First-principles data

r2SCAN predicts that AgTeO4 (space group Pca21) has a Te–O nearest-neighbor distance of 1.90 Å and an Ag–O nearest-neighbor distance of 2.11 Å.
r2SCAN predicts that GdOF (space group P4/nmm) has a Gd–O nearest-neighbor distance of 2.28 Å and a Gd–F nearest-neighbor distance of 2.52 Å.
r2SCAN gives Sc2Mg2Zn15 (space group R-3m) a distance between nearest zinc atoms of 2.49 Å, a Mg–Zn nearest-neighbor distance of 2.68 Å and a Sc–Zn nearest-neighbor distance of 3.05 Å.
r2SCAN gives Mn3B4 (space group Immm) a distance between nearest boron atoms of 1.71 Å and a Mn–B nearest-neighbor distance of 2.16 Å.
r2SCAN predicts that Zr6Bi2P (space group P-62m) has a Zr–P nearest-neighbor distance of 2.66 Å and a Zr–Bi nearest-neighbor distance of 3.01 Å.
r2SCAN gives SrZn2Sn2 (space group P4/nmm) a Zn–Sn nearest-neighbor distance of 2.62 Å and a Sr–Sn nearest-neighbor distance of 3.52 Å.
r2SCAN+rVV10 gives CeEuTe4 (space group P4mm) a distance between nearest tellurium atoms of 3.15 Å, a Ce–Te nearest-neighbor distance of 3.25 Å and a Eu–Te nearest-neighbor distance of 3.25 Å.
r2SCAN predicts that SrB2TeO6 (space group R-3) has a B–O nearest-neighbor distance of 1.38 Å, a Te–O nearest-neighbor distance of 2.18 Å and a Sr–O nearest-neighbor distance of 2.53 Å.
r2SCAN+rVV10 predicts that Mn3AlTe6 (space group Pm) has an Al–Te nearest-neighbor distance of 2.59 Å and a Mn–Te nearest-neighbor distance of 2.72 Å.
r2SCAN predicts that D024 ZrPt3 (space group P63/mmc) has a distance between nearest platinum atoms of 2.78 Å and a Zr–Pt nearest-neighbor distance of 2.84 Å.
r2SCAN predicts that Ca2TiIr3Ge4 (space group P-4m2) has an Ir–Ge nearest-neighbor distance of 2.46 Å, a Ti–Ge nearest-neighbor distance of 2.58 Å and a Ca–Ge nearest-neighbor distance of 3.13 Å.
r2SCAN gives Bi2ScGaO6 (space group P21/c) a Ga–O nearest-neighbor distance of 2.00 Å, a Sc–O nearest-neighbor distance of 2.11 Å and a Bi–O nearest-neighbor distance of 2.27 Å.
r2SCAN gives Y4ScIr5 (space group P4/mmm) a Sc–Ir nearest-neighbor distance of 2.81 Å and an Y–Ir nearest-neighbor distance of 2.94 Å.
r2SCAN+rVV10 predicts that Cs2K5O2Cl3 (space group I4/mmm) has a K–O nearest-neighbor distance of 2.56 Å, a Cs–O nearest-neighbor distance of 2.68 Å and a K–Cl nearest-neighbor distance of 3.32 Å.
r2SCAN predicts that TiMnAu6 (space group C2/m) has a distance between nearest gold atoms of 2.85 Å, a Mn–Au nearest-neighbor distance of 2.86 Å and a Ti–Au nearest-neighbor distance of 2.86 Å.
r2SCAN gives Ca2Cu2Ge (space group C2/c) a Cu–Ge nearest-neighbor distance of 2.56 Å and a Ca–Cu nearest-neighbor distance of 2.95 Å.
r2SCAN gives Ti5Co2 (space group C2/c) a Ti–Co nearest-neighbor distance of 2.30 Å.
r2SCAN predicts that Pd4PtCu4 (space group I4/mmm) has a Pd–Cu nearest-neighbor distance of 2.65 Å and a Pd–Pt nearest-neighbor distance of 2.65 Å.
r2SCAN gives TlAc(BO3)2 (space group C2/c) a B–O nearest-neighbor distance of 1.34 Å, a Tl–O nearest-neighbor distance of 2.25 Å and an Ac–O nearest-neighbor distance of 2.48 Å.
r2SCAN+rVV10 gives ordered Sr3BiSb0.5P0.5 (space group P21/c) a Sr–P nearest-neighbor distance of 2.99 Å, a Sr–Sb nearest-neighbor distance of 3.20 Å and a Sr–Bi nearest-neighbor distance of 3.35 Å.
r2SCAN gives La5Co2Al3 (space group Cmcm) a Co–Al nearest-neighbor distance of 2.44 Å, a La–Co nearest-neighbor distance of 2.65 Å and a La–Al nearest-neighbor distance of 3.20 Å.
r2SCAN gives La23Mg4Rh7 (space group P63mc) a La–Rh nearest-neighbor distance of 2.84 Å, a distance between nearest magnesium atoms of 3.18 Å and a La–Mg nearest-neighbor distance of 3.49 Å.
r2SCAN+U predicts that FeSc2NpO8 (space group Cmmm) has a Fe–O nearest-neighbor distance of 1.95 Å, a Np–O nearest-neighbor distance of 1.98 Å and a Sc–O nearest-neighbor distance of 2.02 Å.
r2SCAN predicts that LaMgNi2 (space group Pnma) has a distance between nearest nickel atoms of 2.33 Å, a Mg–Ni nearest-neighbor distance of 2.62 Å and a La–Ni nearest-neighbor distance of 2.96 Å.